Compound & Space group & Case & Method & Atomic volume [Å^3/atom] \\
\hline
Fe₂GaMoO₆ & R3, no. 146 & - & r2SCAN+U & 10.5 \\
Mg₃Mo & P-1, no. 2 & - & DFT-r2SCAN & 20.8 \\
SrAg₂SnO₄ & P-1, no. 2 & - & DFT-r2SCAN & 14.4 \\
Mn9C2N4 & P42/mnm & - & r2SCAN+rVV10 & 10.2 \\
Al₂HfSe₅ & P2₁/m, no. 11 & - & r2SCAN+rVV10 & 26.5 \\
Si2S5 & P1 & - & r2SCAN+rVV10 & 25.1 \\
Ru2VO5 & Cc & - & r2SCAN+U & 10.6 \\
CuCdO₂ & P2₁/c, no. 14 & - & r2SCAN+U & 11.5 \\
Sc₂TiO₅ & Pmmn, no. 59 & - & r2SCAN+rVV10 & 12.3 \\
AuAl2TiS5 & C2/m & - & r2SCAN+rVV10 & 20.1 \\
Ti2VCoZnSi & Pmmn & - & DFT-r2SCAN & 14.0 \\
YIn₃O₃ & P4/nmm, no. 129 & - & DFT-r2SCAN & 17.1 \\
SbSiTe₄ & P-1, no. 2 & non-spin-polarized & r2SCAN+rVV10 & 33.8 \\
Ti₇Ge & C2/m, no. 12 & - & DFT-r2SCAN & 17.0 \\
CaGa₅Si₃ & P2₁/m, no. 11 & - & DFT-r2SCAN & 20.1 \\
CsBiMn₄Te₃ & Amm2, no. 38 & - & r2SCAN+rVV10 & 34.6 \\
CuVF₄ & P2₁, no. 4 & - & r2SCAN+U & 13.1 \\
AlSn₂Bi & R3m, no. 160 & - & r2SCAN+rVV10 & 33.6 \\
Cs₇Sc₄VS₁₂ & P3m1, no. 156 & - & DFT-HSE06 & 29.4 \\
Au(NO₃)₃ & Fmm2, no. 42 & non-spin-polarized & r2SCAN+rVV10 & 15.0 \\
Li2RuNbO6 & Pc & - & DFT-r2SCAN & 10.1 \\
Li2AgF6 & P42/mnm & - & DFT-r2SCAN & 11.2 \\
MoMn3AlAs4 & Cm & - & r2SCAN+rVV10 & 17.6 \\
Ni₃Mo₂N₄ & R-3m, no. 166 & - & DFT-r2SCAN & 9.6 \\